compound & space group & system & method & remark & result & experiment \\
\hline
Co1 O3 V1 & #2 & - & r²SCAN+U & - & mean phonon frequency ⟨ω⟩ for Co atoms 204 cm⁻¹; mean phonon frequency ⟨ω⟩ for V atoms 313 cm⁻¹; mean phonon frequency ⟨ω⟩ for O atoms 445 cm⁻¹ & - \\
cubic zirconium vanadate & #205 & - & r2SCAN & - & nearest-neighbour V–O distance 1.69 Å; nearest-neighbour Zr–O distance 2.08 Å & - \\
Ag6TaVSe8 & P-4m2 & - & r²SCAN+rVV10 and r²SCAN & - & strongest IR peak position 249 cm⁻¹; intensity of the strongest IR band 150 km/mol; total intensity of the IR-active modes 492 km/mol; maximum polar LO phonon wavenumber 314 cm⁻¹ & - \\
Cr1 Mn1 O12 V4 & #1 & - & PBEsol+U & signs depend on the cell's orientation & piezoelectric constant e11 0.06 C/m2; piezoelectric constant e12 0.08 C/m2; piezoelectric constant e13 -0.16 C/m2; piezoelectric constant e14 -0.01 C/m2; piezoelectric constant e15 0.16 C/m2; piezoelectric constant e16 -0.35 C/m2 & - \\
Ag1 Ba1 La1 Se3 & #63 & - & r²SCAN+SOC & - & undoped electrical conductivity over relaxation time along the a axis at 900 K 9.7e-05 ×10¹⁸ per Ω m s; intrinsic σ/τ along b at 900 K 6e-05 ×10¹⁸ per Ω m s; σc/τ (undoped, 900 K) 4.6e-05 ×10¹⁸ per Ω m s & - \\
sanmartinite (zinc tungstate) & - & at 600 K & r2SCAN & - & phonon thermal conductivity 2.5 W/m·K; kL (no isotope scattering) 2.5 W/m·K; phonon thermal conductivity for a grain size of 100 nm 2.3 W/m·K; phononic thermal diffusivity 0.72 mm²/s; CV 3.46 MJ/(m³ K); anharmonic phonon line width in % of frequency (heat-capacity-weighted average) 5.5 & - \\
In2 O7 Sn2 & #227 & - & r2SCAN & - & nearest-neighbour Sn–O distance 2.04 Å; nearest-neighbour In–O distance 2.22 Å & - \\
Ba4 P4 Ti1 & #218 & - & r²SCAN+rVV10 and r²SCAN & - & strongest IR peak position 136 cm⁻¹; intensity of the strongest IR band 2233 km/mol; total intensity of the IR-active modes 5557 km/mol; maximum polar LO phonon wavenumber 395 cm⁻¹ & - \\
Br8 Ge1 Li6 & #225 & - & r2SCAN & - & 1D u_rms(Li) at 0 K 0.118 Å; 1D u_rms(Ge) at 0 K 0.051 Å; 1D u_rms(Br) at 0 K 0.052 Å & - \\
ZnAs2 & P21/c & - & r2SCAN & - & large-polaron binding energy for holes 4 meV; Fröhlich polaron binding energy Ep (electron) 2 meV & - \\
α-silicon nitride & - & at 600 K & r2SCAN & - & median mean free path (MFP) of heat-conducting phonons 230 nm; median heat-carrier speed 6.3 km s⁻¹; median relaxation time of heat-carrying phonons 32 ps & - \\
brownmillerite Sr2MnAlO5 & - & - & r²SCAN+U & - & net magnetic moment μ 0.00 μB per atom & - \\
Mg3(BO3)2 & Pnnm & - & r2SCAN & - & clamped-ion dielectric permittivity ε(∞) 2.75; ionic dielectric constant 4.35; RI 1.66; Δn 0.019; normal-incidence reflectance below the band gap 0.061; electronic part of the polarisability (αel) 8.97 Å³ per formula unit & refractive index = 1.65 (kotoite, at 589 nm, least principal value) \\
Ca2 O8 W3 & #8 & - & HSE06+SOC & - & 900 K conductivity-to-relaxation-time ratio (undoped) 7.2e-05 ×10¹⁸ per Ω m s & - \\
ZnSiAsP & I212121 & - & r2SCAN & - & phonon free energy at 50 K 46 meV per atom; phonon free energy at 100 K 44 meV per atom; phonon free energy at 200 K 30 meV per atom; phonon free energy at 298 K 8 meV per atom; phonon free energy at 600 K -102 meV per atom; phonon free energy at 1000 K -305 meV per atom & - \\
Ca1 Ge1 O4 Zn1 & #63 & - & r2SCAN & - & static dielectric constant 8.9 & - \\